Calculations on a free-standing 2D crystal of GaSe with HSE yield a calculated band gap of 3.1 eV.